Simulation summary

Calculations on Bi2Te2O5(TeO3)2 [P2_1/c] with r²SCAN shifted to the HSE06 gap with spin–orbit coupling yield a refractive index at 589 nm (at 14° from c) of 2.29, a refractive index at 589 nm (at 29° from a) of 2.36 and a refractive index at 589 nm (along b) of 2.37. In the lab, Bi2Te2O5(TeO3)2 (chekhovichite, P21) shows a refractive index of 2.45 (at 589 nm, least principal value). Calculations on BiFe2Cl8 [C2/m] with r²SCAN+U+rVV10 shifted to the HSE06 gap yield a refractive index at 589 nm (at 18° from c) of 1.82, a refractive index at 589 nm (along b) of 1.99 and a refractive index at 589 nm (at 25° from a) of 2.02. Calculations on K3Cu(CN)4 [R3c] with r²SCAN shifted to the HSE06 gap yield a refractive index at 589 nm (across c) of 1.66 and a refractive index at 589 nm (along c) of 1.64. Experiment gives it a refractive index of 1.5215 (at 589 nm, in the basal plane) and a refractive index of 1.519 (at 589 nm, along c). With r²SCAN+rVV10 shifted to the HSE06 gap, we obtain for Ra2IBrF2 [P4mm] a refractive index at 589 nm (across c) of 1.86 and a refractive index at 589 nm (along c) of 1.85. Calculations on Li3Sr2TaN4 [Pnnm] with r²SCAN shifted to the HSE06 gap yield a refractive index at 589 nm (along a) of 2.35, a refractive index at 589 nm (along b) of 2.30 and a refractive index at 589 nm (along c) of 2.39. Calculations on LaV3O9 [C222_1] with r²SCAN shifted to the HSE06 gap yield a refractive index at 589 nm (along a) of 2.09, a refractive index at 589 nm (along b) of 2.07 and a refractive index at 589 nm (along c) of 1.97. Calculations on NaHoSiO4 [Pnma] with r²SCAN shifted to the HSE06 gap yield a refractive index at 589 nm (along a) of 1.70, a refractive index at 589 nm (along b) of 1.68 and a refractive index at 589 nm (along c) of 1.67. With r²SCAN+rVV10 shifted to the HSE06 gap, we obtain for Ba2CeInS5 [Cmc2_1] a refractive index at 589 nm (along a) of 2.28, a refractive index at 589 nm (along b) of 2.22 and a refractive index at 589 nm (along c) of 2.23.